Computed values

Task: estimate the CCSD(T)//ωB97X-D3(BJ) result for the gas-phase dissociative ionization e⁻ + SeH(NHtBu) → Se(NHtBu)⁺ + H + 2 e⁻ (remark: not checked against measurements).
Answer: thermochemical threshold energy at 0 K 10.40 eV

Q: What does PBE0-D3(BJ)//ωB97X-D3(BJ) give for the gas-phase dissociative ionization e⁻ + P(NEtMe)2(OH) → P(NEtMe)2⁺ + OH + 2 e⁻ (remark: not checked against measurements)?
A: The thermochemical threshold energy at 0 K is 9.39 eV.

Q: What does CCSD(T)//ωB97X-D3(BJ) give for the gas-phase dissociative electron attachment e⁻ + LaCl2(OiPr) → LaCl(OiPr)⁻ + Cl (remark: not checked against measurements)?
A: The thermochemical threshold energy at 0 K is 4.14 eV.

Q: What does ωB97M-V//ωB97X-D3(BJ) give for the gas-phase dissociative ionization e⁻ + Si(NMe2)(OH) → Si(OH) + NMe2⁺ (rearranged) + 2 e⁻ (remark: not checked against measurements)?
A: The thermochemical threshold energy at 0 K is 9.80 eV.

Q: What does PBE0-D3(BJ)//ωB97X-D3(BJ) give for the gas-phase dissociative electron attachment e⁻ + Ni(OH)(dmamp) → Ni(dmamp)⁻ + OH (dmamp: 1-dimethylamino-2-methyl-2-propoxo) (remark: not checked against measurements; a ground state's spin is unsure)?
A: The thermochemical threshold energy at 0 K is 3.76 eV.

Q: What does B2GP-PLYP-D3(BJ)//ωB97X-D3(BJ) give for the gas-phase dissociative ionization e⁻ + TeMe(OtBu) → TeMe + OtBu⁺ (rearranged) + 2 e⁻ (remark: not checked against measurements)?
A: The thermochemical threshold energy at 0 K is 8.05 eV.

Q: What does B2GP-PLYP-D3(BJ)//ωB97X-D3(BJ) give for the gas-phase dissociative electron attachment e⁻ + NiMe2(cod) → NiMe2⁻ + cod (cod: 1,5-cyclooctadiene) (remark: not checked against measurements; spin-contaminated)?
A: The thermochemical threshold energy at 0 K is 0.62 eV.

Q: What does r2SCAN-D4//ωB97X-D3(BJ) give for the gas-phase dissociative electron attachment e⁻ + V(SMe)4 → V(SMe)3⁻ (rearranged) + SMe (remark: not checked against measurements)?
A: The thermochemical threshold energy at 0 K is 1.28 eV.

Task: estimate the r2SCAN-D4//ωB97X-D3(BJ) result for the gas-phase dissociative ionization e⁻ + PtCl2(cod) → PtCl2⁺ + cod + 2 e⁻ (cod: 1,5-cyclooctadiene) (remark: not checked against measurements).
Answer: thermochemical threshold energy at 0 K 13.82 eV

Task: estimate the r2SCAN-D4//ωB97X-D3(BJ) result for the gas-phase dissociative ionization e⁻ + Cr(C2Me2)(CO)4 → Cr(CO)4 + MeC≡CMe⁺ + 2 e⁻ (C2Me2: 2-butyne) (remark: not checked against measurements).
Answer: thermochemical threshold energy at 0 K 11.17 eV